When neutral antisite nickel on the zinc sublattice in Ni₂ZnGe (Fm3̄m) (32-atom cell, chemical potentials of the pure elements) is calculated with PET-OMat-S (machine-learned potential), the defect formation enthalpy ΔHf is 0.1 eV. When neutral antisite calcium on the palladium sublattice (next to 6 Ca and 3 Pb) in CaPdPb (P6̄2m) (27-atom cell, chemical potentials of the pure elements) is calculated with GGA-PBEsol, the defect formation enthalpy ΔHf is 1.8 eV. We ran PBE+D3(BJ) on a neutral Se vacancy (site 1 of 3) in As2Se3 (C2/m) (30-atom cell, As-rich) and found that its defect formation enthalpy ΔHf is 1.5 eV. When a neutral Te-on-Se antisite (site 1 of 3) in Nb2Se3Te (P3m1) (under +1% of biaxial strain in the (0001) plane, 24-atom cell, from the pure elements) is calculated with PBE+D3(BJ), the defect formation enthalpy ΔHf is 0.5 eV. When neutral antisite silicon on the beryllium sublattice (site 2 of 2) in Be₂GeSiAs₄ (I4̄) (40-atom cell, chemical potentials of the pure elements) is calculated with PBE+D3(BJ), the defect formation enthalpy ΔHf is 2.2 eV. When a neutral interstitial lithium atom in zinc-blende gallium(III) nitride (32-atom supercell, N-rich conditions) is calculated with PBE+D3(BJ) (remark: doubtful: it includes the strain energy of another functional's geometry), the defect formation enthalpy ΔHf is 1.8 eV. We ran PET-OMAD-S (machine-learned potential) on neutral antisite aluminum on the titanium sublattice in TiTaAl₆ (Cmmm) (32-atom cell, chemical potentials of the pure elements) and found that its defect formation enthalpy ΔHf is 2.3 eV. When a neutral chlorine-site vacancy in orthorhombic NaO₄Cl (Cmcm) (36-atom cell, chemical potentials of the pure elements) is calculated with GGA-PBEsol, the defect formation enthalpy ΔHf is 2.0 eV. We ran GGA-PBE on a neutral tellurium-site vacancy in WMoSe₃Te (P3m1) (24-atom cell, chemical potentials of the pure elements) (remark: doubtful: it includes the strain energy of another functional's geometry) and found that its defect formation enthalpy ΔHf is 1.6 eV. We ran GGA-PBE on a neutral Mg vacancy (site 1 of 2) in Mg2Zn3O5 (R3m) (30-atom cell, from the pure elements) and found that its defect formation enthalpy ΔHf is 8.1 eV. When a neutral Ga vacancy in LiGaS2 (R3m) (28-atom cell, from the pure elements) is calculated with PBE+D3(BJ) (remark: doubtful: it includes the strain energy of another functional's geometry), the defect formation enthalpy ΔHf is 4.6 eV. We ran GGA-PBEsol on neutral antisite zinc on the iridium sublattice in Ir₂Zn₁₁ (I4̄3m) (26-atom supercell, Ir-rich conditions) (remark: doubtful) and found that its defect formation enthalpy ΔHf is 1.1 eV. When neutral antisite germanium on the silicon sublattice in ordered Ge₀.₅Si₀.₅O₂ (P2₁) (24-atom cell, chemical potentials of the pure elements) is calculated with MACE-MPA-0 (machine-learned potential), the defect formation enthalpy ΔHf is 3.6 eV. When a neutral oxygen-site vacancy (site 1 of 6) in ordered Hf₀.₇₅Zr₀.₂₅O₂ (Pmm2) (24-atom cell, chemical potentials of the pure elements) is calculated with r²SCAN (remark: doubtful), the defect formation enthalpy ΔHf is 6.5 eV. We ran GGA-PBEsol on a neutral thallium-site vacancy in rock-salt thallium(I) chloride (Fm3̄m) (32-atom supercell, Tl-rich conditions) (remark: doubtful) and found that its defect formation enthalpy ΔHf is 1.8 eV. When a neutral O vacancy in TeO2 (P43212) (24-atom cell, Te-rich) is calculated with GGA-PBE, the defect formation enthalpy ΔHf is 1.0 eV.